DFT results

At the MACE-MPA-0+D3(BJ) (machine-learned potential) level, SnSSe in P2/m (+1% uniaxial strain along [001]) shows a V/N of 23.9 Å^3/atom.